Calculated properties

In5GaN6 [P3m1]; LDA; formation energy: -0.24 eV per atom
trigonal AuPtSn2 [P-3m1]; BLYP; formation energy: -0.32 eV per atom
hexagonal FePd [P-6m2]; EAM (force field); shear modulus (Hill average): 46.58 GPa; Young's modulus (Hill average): 127.4 GPa; elastic constant C11: 250.2 GPa; elastic constant C12: 157.2 GPa; elastic constant C13: 102.3 GPa; elastic constant C33: 229.0 GPa
Cu2SSe [P3m1]; BLYP; density of states within about 0.4 eV of the Fermi level: 0.395 states/eV per atom
ZnAg3 [P63/mmc]; LDA; volume: 15.2 Å³ per atom
GaVS4 [Cmcm]; PBEsol; theoretical smallest direct gap: 0.553 eV
monoclinic Ge2SSnTe2 [Cm], under uniaxial strain of +2% in the [010] direction; LDA; theoretical smallest direct gap: 0.605 eV
trigonal ordered HgS0.25Se0.25Te0.5 [P3m1], under uniaxial strain of +0.8% in the [0001] direction; r2SCAN; mean transverse strain: -0.242 %